Crystal & Symmetry & System & Theory & Maximum site-projected spin moment [μB] \\
\hline
(112̄0) CsNiBr₃ surface & P6₃/mmc & 11.1-Å-thick slab & HISS & 1.694 \\